According to r2SCAN+U, Cu3NiO6 (space group C2/m) has a net spin moment of 0.10 μ_B/atom. At the DFT-r2SCAN level, Pb7C2 (space group R-3m) shows a net spin moment of 0.00 μ_B/atom.